Calculated properties

AsInSe (space group C2/m, no. 12) was studied in optB86b-vdW, where its density equals 5.70 g/cm³, its energy above competing phases equals 59 meV/atom and its states at Fermi level equals 0.08 per eV per atom.
C8O4Se2 (space group Pnnm, no. 58) was studied in r2SCAN+rVV10, where its density equals 2.60 g/cm³, its energy above competing phases equals 593 meV/atom and its cohesive energy equals 5.61 eV/atom.